Computed values

[r²SCAN+D3(BJ)] CuI (space group P4/nmm), nanosheet, 2L: E_vac − E_CBM = 2.5 eV [experiment: CuI (F-43m): electron affinity 2.1 eV]
[DFT-LDA] wurtzite SiGe (10-10) (space group P6_3mc), H-terminated 10.2 Å slab: ionization energy = 4.5 eV
[PET-MAD-S 1.6 (machine-learned potential)] cubic GaAs (110), 16.3 Å slab: surface energy per unit area = 0.7 J m⁻² [experiment: surface energy 0.86 J/m² (zinc-blende, (110) face)]
[DFT (PBE)] Al2GaAs3 (space group Cmc2_1): formation energy per atom = -0.4 eV per atom
[DFT (PBE)] Ga2Al2N3As (space group Cm): unit-cell parameter a = 12.50 Å, lattice parameter b = 3.380 Å, unit-cell edge length c = 5.893 Å, mass per unit volume = 4.663 g/cm^3, average nearest-neighbour interatomic distance = 2.013 Å, conventional unit cell angle β = 117.4 degrees
[MACE-MPA-0+D3(BJ) (machine-learned potential)] InAlGa2O6 (space group R3): G_VRH = 87.39 GPa, Young's modulus (Voigt–Reuss–Hill average) = 228.4 GPa, C11 = 347.8 GPa, C12 = 159.9 GPa, C13 = 118.2 GPa, C33 = 297.3 GPa
[PBE+D3(BJ)] WMoSe4 (space group Pmma), nanosheet, 2L: m_e* = 0.69 m₀
[r2SCAN meta-GGA] Mg3P2 (space group Pn-3m), point defect Se_P, 12.5% Se doping: unit-cell parameter a = 6.010 Å, average nearest-neighbor distance at the 6-coordinate dopant site = 2.755 Å, ΔV_atom/V_atom = 1.348 %
[HSE06 hybrid DFT] YInN2 (001) (space group I4_1/amd), 9.3 Å slab (remark: doubtful: the step to a band edge, which was taken from another method's bands, may not hold here): computed min. direct gap = 1.065 eV
[DFT-LDA] NiZnSn2 (11-20) (space group P-3m1), 6.2 Å slab (remark: doubtful: it includes the strain energy of another functional's geometry): surface energy per unit area = 1.1 J m⁻²
[SevenNet-0 (machine-learned potential)] P (space group Cmce), point defect S_P, substituted fraction x = 1/24 (remark: doubtful: it includes the strain energy of another functional's geometry): energy of substitution = 0.3 eV
[optB88-vdW] PtNiGe2 (100) (space group Pmn2_1), 7.3 Å slab: computed bandgap = 0.0 eV